| crystal | system | functional | remark | result |
|---|---|---|---|---|
| decomposition of surface-bound CH$_{3}$CHCH$_{2}$ to surface-bound CH$_{2}$CHCH$_{2}$ and H on Ir(211) with 3.7 coadsorbed O atoms per nm² | 1.09 nm² cell | RPBE//rev-vdW-DF2 | the barrier may be too high, as the path starts above the reactants' lowest state | activation barrier relative to the adsorbed reactant 0.71 eV; reverse activation barrier from the separately adsorbed products 0.57 eV; coverage-induced shift of the transition-state energy from its clean-surface value, both relative to the gas phase 1.09 eV |
| Rh(CH$_{2}$CHCH)* → Rh* + CH$_{2}$CHCH* on the Rh(211) surface | - | r²SCAN+rVV10//rev-vdW-DF2 | the same calculation in rev-vdW-DF2 missed its lab check; the saddle has no imaginary mode on a rigid slab; the slab's lower magnetic state isn't used | activation barrier relative to the adsorbed reactant 0.41 eV |
| reaction RuO(cymene)* → RuO* + cymene* on Ru(0001) | cymene: p-cymene | rev-vdW-DF2 | this method missed its lab check; only an estimate, as no saddle converged | activation barrier relative to the adsorbed reactant 1.44 eV |
| SiH$_{2}$N(CH$_{3}$)$_{2}$* → SiHN(CH$_{3}$)$_{2}$* + H* on the Ni/Si-terminated NiSi(010) surface (lattice parameters b < a < c) | - | optB88-vdW//rev-vdW-DF2 | the same calculation in rev-vdW-DF2 missed its lab check | activation barrier relative to the adsorbed reactant 0.18 eV |